When Tm2Ni8Be9 [R-3m] is calculated with PBE, the bulk modulus is 139 GPa.